1. hexafluoroacetylacetone (enol) adsorbed on fluorinated bixbyite Y2O3(111), with 3.1 bridging F per nm², coverage 0.52 per nm², intact: r2SCAN+rVV10 (remark: at best metastable, as a reacted form is lower in r2SCAN+rVV10) sum of the net atomic Bader charges over the adsorbate -0.37 e, vacuum level shift upon adsorption 0.42 eV
2. CH3CH(CH3)OH(ads) → CH3CH(CH3)O(ads) + H(ads) on Mo(110) at a F precoverage of 10.7 nm⁻², 1.12 nm² surface supercell: harmonic transition-state theory on RPBE//rev-vdW-DF2 (remark: the layer has a lower arrangement that the search missed; the barrier may be too high, as the path starts above the reactants' lowest state; any barrier to entering the layer is left out; may be too fast, as any rise to the separated fragments isn't counted) base-10 logarithm of the reaction probability per incident gas molecule at 300 °C, if not blocked by the layer -7.1
3. monoclinic HfO2 in P21/c, La on Hf's site next to interstitial Cu, charge +1, spin 1/2, about C1 symmetry, nucleus: O with 1 Cu at 1.91 Å, 2 Hf at 2.14 to 2.15 Å and 1 La at 2.42 Å, 1.91 Å from the atom with the most spin: PBEsol on HSE06 geometries (remark: the sign means little, as η is near 1) ¹⁷O nuclear quadrupole coupling e²Qq/h 4.27 MHz
4. Ge(111), with one Br on each top Ge atom, etch step (*Ge)2GeBr2 → the surface without it + GeBr2(g) (GeBr2 leaving; once the site has reacted with 1 HBr), 1.25 nm² cell: HSE06-D3(BJ)//r2SCAN+rVV10 (remark: r2SCAN+rVV10 missed its lab check on barriers; includes the relief of any strain from the step before; includes the strain of a crowded layer) activation energy barrier 0.58 eV, ΔE‡_rev (adsorbed products → TS) 0.36 eV, overall activation energy (maximum energy rise from any state to any later state, desorption included) 0.93 eV